Computed values

When the reaction Hf(NMe2)4 → C8H23HfN4* + H* (by C-H scission; Hf(NMe2)4 = tetrakis(dimethylamido)hafnium) on RuO2(110) (clean surface) (surface cell area 1.18 nm²) is calculated with r²SCAN+rVV10 (remark: r2SCAN+rVV10's magnetism here may be an artefact), the d_TS(C–H) of the bond cleaved in the reaction is 1.39 Å and the lower limit of the transition-state imaginary frequency is 301 1/cm.
We ran r²SCAN+rVV10 on the reaction Ru(dmbd)(CO)3 → C9H9O3Ru* + H* (by C-H scission; Ru(dmbd)(CO)3 = tricarbonyl(2,3-dimethylbutadiene)ruthenium) on bare WC(0001), ending in W (0.88 nm² cell) (remark: crowded by its periodic images) and found that its d_TS(C–H) of the bond cleaved in the reaction is 1.64 Å, its lower limit of the transition-state imaginary frequency is 1025 1/cm and its zero-point energy correction to the transition-state energy relative to the separated reactants is -0.26 eV.
When the reaction C4H10O3P* → C4H9O3P + H* at a full inhibitor layer of butylphosphonic acid (bound by BuPO3H2 → PC4H10O3* + ½ H2; 4.8 per nm²) on clean Pt(111) (surface cell area 1.67 nm²) is calculated with r²SCAN+rVV10 (remark: the reference surface relaxed to a lower form), the d_TS(C–H) of the bond cleaved in the reaction is 1.79 Å, the d_TS(C–Pt) of the bond cleaved in the reaction is 2.17 Å, the lower limit of the transition-state imaginary frequency is 437 1/cm and the zero-point energy correction to the activation energy is -0.18 eV.
We ran r²SCAN+rVV10 on the reaction Ru(dmbd)(CO)3 → C9H9O3Ru* + H* (by C-H scission, on the surface's metal atoms; Ru(dmbd)(CO)3 = tricarbonyl(2,3-dimethylbutadiene)ruthenium) on clean c-TaN(100), distorted (surface cell area 1.54 nm²) (remark: a structure isn't fully relaxed; other bonds change too; the ideal slab's distortion is peculiar to this cell) and found that its d_TS(C–H) of the bond cleaved in the reaction is 1.61 Å, its lower limit of the transition-state imaginary frequency is 644 1/cm and its zero-point energy correction to the transition-state energy relative to the separated reactants is -0.19 eV.
When the reaction HfCp(NMe2)3 → C11H22HfN3* + H* (by C-H scission; HfCp(NMe2)3 = (cyclopentadienyl)tris(dimethylamido)hafnium) on clean Cu(100) (surface cell area 1.01 nm²) is calculated with r²SCAN+rVV10 (remark: crowded by its periodic images), the d_TS(C–H) of the bond cleaved in the reaction is 1.73 Å and the lower limit of the transition-state imaginary frequency is 780 1/cm.
We ran r²SCAN+rVV10 on the reaction Y(MeCp)3 → C18H20Y* + H* (by C-H scission; Y(MeCp)3 = tris(methylcyclopentadienyl)yttrium) on clean W(110) (surface cell area 1.13 nm²) (remark: crowded by its periodic images) and found that its d_TS(C–H) of the bond cleaved in the reaction is 1.45 Å, its lower limit of the transition-state imaginary frequency is 878 1/cm and its zero-point energy correction to the transition-state energy relative to the separated reactants is -0.30 eV.
We ran r²SCAN+rVV10 on the reaction SiMe3(NMe2) → C5H14NSi* + H* (by C-H scission; SiMe3(NMe2) = (dimethylamino)trimethylsilane) on clean Rh(111) (surface cell area 0.99 nm²) (remark: r2SCAN+rVV10's magnetism here may be an artefact) and found that its d_TS(C–H) of the bond cleaved in the reaction is 1.45 Å, its lower limit of the transition-state imaginary frequency is 803 1/cm and its zero-point energy correction to the transition-state energy relative to the separated reactants is -0.14 eV.
We ran r²SCAN+rVV10 on the reaction Ni(dmap)2 → C10H23N2NiO2* + H* (by C-H scission; Ni(dmap)2 = bis(1-dimethylamino-2-propoxo)nickel) on clean Ru(0001) (surface cell area 1.57 nm²) and found that its d_TS(C–H) of the bond cleaved in the reaction is 1.46 Å, its lower limit of the transition-state imaginary frequency is 984 1/cm and its zero-point energy correction to the transition-state energy relative to the separated reactants is -0.26 eV.